At the DFT-r2SCAN level, an O atom (bonded to 1 In and 2 Ga; 3.73 Å from the defect) at an O vacancy holding two H (charge +2; as one H on metal and a hydroxyl; the missing O was bonded to 2 Ga and 2 Zn; nearest metals Ga at 1.8 Å, Ga at 1.9 Å, Zn at 2.6 Å, Zn at 3.4 Å and Zn at 3.6 Å) in amorphous InGaZnO4 of low density (5.24 g/cm³) (remark: such values missed their lab check; a learned potential made the glass; includes a lasting rearrangement of the glass) shows a ¹⁷O C_Q of 5.34 MHz and an EFG asymmetry parameter η of 0.36.